Within DFT (PBEsol), monoclinic ScInAlN<sub>3</sub> (space group P2<sub>1</sub>/m, No. 11) (remark: doubtful) is found to have an effective mass of electrons of 0.59 m0. tetragonal TlAgAl<sub>2</sub>F<sub>8</sub> (space group I4/mmm, No. 139) was studied in HSE06 hybrid DFT, where its theoretical band gap equals 4.4 eV. Within DFT (PBE), a neutral vacancy on the oxygen sublattice (site 3 of 3) in monoclinic GeSi<sub>2</sub>O<sub>6</sub> (space group C2, No. 5) (36 atoms per supercell) is found to have an average outward displacement of the defect's nearest neighbors of -0.278 Å and a maximum host-atom displacement of 0.596 Å. a rhombohedral InGaPSb(11-20) slab (space group R3m, No. 160) (slab thickness = 6.4 Å) was studied in r²SCAN+SOC, where its theoretical band gap equals 0.4 eV. Within HSE06 hybrid DFT, an orthorhombic InAl<sub>2</sub>PAs<sub>2</sub>(100) slab (space group Imm2, No. 44) (slab thickness = 6.1 Å) is found to have an E<sub>vac</sub> − E<sub>VBM</sub> of 5.7 eV. Eu2HgCd (space group I4/mmm) was studied in SCAN, where its largest on-site spin moment equals 6.642 μB. Within vdW-DF2, the (110) surface plane of tetrataenite (NiFe) (slab thickness = 7.1 Å) is found to have a magnetic moment per atom of 1.7 μB per atom. a monoclinic Ge<sub>2</sub>Si<sub>3</sub>(001) slab (space group C2/m, No. 12) (H-terminated 10.6 Å slab) was studied in DFT (PBEsol), where its slab thickness between the outermost non-H nuclei equals 9.805 Å and its shortest distance between non-H atoms equals 2.347 Å.